crystal & system & method & remark & common logarithm of the rate coefficient for the reverse process (per second) at 250 °C \\
\hline
TiN(100) (clean surface) & reaction SiC3H9* + Cl* → SiC2H6Cl* + CH3* at a full inhibitor layer of chlorotrimethylsilane (bound by SiMe3Cl → SiC3H9* + Cl*; 2.2 per nm²), supercell area of 1.78 nm² & transition-state theory on optB88-vdW//r2SCAN+rVV10 & r2SCAN+rVV10 missed its lab check on layers' densities and losses; the products may lie far above their lowest places; with estimated vibrations & 8.8 \\
bare W(110) & reaction CH3O3S* → CH3O2S* + O* at a full inhibitor layer of methanesulfonic acid (bound by MeSO3H → CH3SO3* + ½ H2; 6.1 per nm²), 1.48 nm² cell & transition-state theory on optB88-vdW//r2SCAN+rVV10 & r2SCAN+rVV10 missed its lab check on layers' densities and losses; the products may lie far above their lowest places; with estimated vibrations & -7.4 \\
bare copper(111) & reaction C4H10O3P* → C4H10O2P* + O* at a full inhibitor layer of butylphosphonic acid (bound by BuPO3H2 → PC4H10O3* + ½ H2; 5.4 per nm²), supercell area of 1.48 nm² & transition-state theory on optB88-vdW//r2SCAN+rVV10 & r2SCAN+rVV10 missed its lab check on layers' densities and losses; other bonds change too; the products may lie far above their lowest places; with estimated vibrations & 10.8 \\
aminated m-HfO2(001) (3.8 μ-NH2 and 3.8 μ-OH per nm²) & reaction N-H* + RuO4 → N-RuO3(OH)* (with one of the surface's N pulled off it and onto the Ru in the product's settled form), A = 1.06 nm², P = 10 Pa & transition-state theory on r2SCAN+rVV10 & this method missed its lab check on sticking probabilities; the slab has a lower form & -2.3 \\
bare molybdenum(110) & reaction C5H14NSi* → CH2* + C4H12NSi* at a full inhibitor layer of (dimethylamino)trimethylsilane (bound by SiMe3(NMe2) → SiC5H14N* + ½ H2; 2.0 per nm²), supercell area of 1.54 nm² & transition-state theory on rev-vdW-DF2//r2SCAN+rVV10 & r2SCAN+rVV10 missed its lab check on layers' densities and losses; the products may lie far above their lowest places; with estimated vibrations & 8.0 \\